With transition-state theory on optB88-vdW//r2SCAN+rVV10, we obtain for (cyclopentadienyl)tris(dimethylamido)hafnium adsorbed on a full inhibitor layer of trimethoxy(phenyl)silane (bound by SiPh(OMe)3 + H* → SiC8H11O2* + CH4O; 2.5 per nm²), less one molecule per cell, on amorphous HfO2 with 6.7 OH per nm² (1.19 nm² cell) (remark: not checked against measurements; one patch of a glass that a learned potential made; the reference layer relaxed to a lower form; with estimated vibrations) an Arrhenius activation energy of molecular desorption at 250 °C of 1.27 eV, a log10(k_des/s⁻¹) for molecular desorption at 150 °C of 3.9, a log10(k_des/s⁻¹) for molecular desorption at 250 °C of 6.8 and a log10(k_des/s⁻¹) for molecular desorption at 350 °C of 8.8.